TPSS run on 6H-GeC, initial space group P63mc, form 2 (remark: doubtful: it includes the strain energy of another functional's geometry) finished: formation energy = 0.38 eV/atom
r2SCAN run on HfGe5N8 (I-4) finished: calculated smallest direct gap = 1.883 eV
PBE run on La2Ti3AuSi4 (P-4m2), using the La2Mn3AuSi4 cell parameters finished: calculated band gap = 0.00 eV
PBE run on RbFe2In9 (Cmmm) finished: magnetic moment = 0.00 μB/atom
LDA run on Ga2NAs (R3m) finished: volume = 16.4 Å³/atom
vdW-DF-cx run on TaWN2 (Amm2) finished: density of states within about 0.4 eV of the Fermi level = 0.374 states/eV per atom
PBEsol run on PdNi2 (P-3m1) finished: lowest optical phonon at the zone centre (negative if imaginary) = 100.3 cm⁻¹
PET-OMat-S (machine-learned potential) run on PdNi3Si8 (Cmmm) finished: formation energy = -0.30 eV/atom
CHGNet 0.3.0 (machine-learned potential) run on Sc3AlN4 (Cmmm), -1% strain applied along the [001] axis finished: energy relative to the unstrained cell = 0.832 meV/atom, uniaxial stress, positive in tension = -2.299 GPa
LDA run on Pb2HfTiO6 (Fm-3m) finished: volume = 12.6 Å³/atom
PBEsol run on Ba2ScTaO6 (P4/mmm), using the Ba2AlTaO6 cell parameters finished: lowest optical phonon at the zone centre (negative if imaginary) = 76.99 cm⁻¹
PBEsol run on ScCu2AlO4 (C2/m), (001) in-plane biaxial strain of +1% (remark: doubtful) finished: hole mass (harmonic mean over directions) = 5.023 m_e
rSCAN run on tetragonal SnO, (001) in-plane biaxial strain of +3% finished: calculated smallest direct gap = 2.149 eV [measured: unstrained SnO (P4/nmm): smallest direct gap = 2.27 eV]
PBE run on Ag2In2Sn (Cm), +1% biaxial strain in the (100) plane finished: volume = 23.1 Å³/atom
r2SCAN run on LiNiInF6 (P-31c) finished: largest spin moment on one atom = 1.780 μB
PBEsol run on La2Ge (P63/mmc) finished: formation energy = -0.58 eV/atom